DFT results

adsorbed SiH2I on the silicon-terminated (10-12) surface of TaSi2 already bearing 3.9 N(CH3)2 per square nanometer, 1.53 nm² of surface per periodic cell by RPBE//rev-vdW-DF2 (remark: the same calculation in rev-vdW-DF2 missed its lab check on clean surfaces; the surface itself rearranges; the layer rearranges into a higher form than its reference, and a lower one may exist; an adsorbed state may be short-lived) → E_f [SiH4(g)/HI(g)/H2(g) reference] -0.08 eV, ΔΔE_ads vs. clean surface (positive = weaker binding) 0.90 eV
BH2 adsorbed on the Pt (111) facet by RPBE//rev-vdW-DF2 (remark: the same calculation in rev-vdW-DF2 missed its lab check; some starts fell apart, so it may be short-lived) → formation energy ΔE_f with respect to gaseous BH3 and H2 -1.51 eV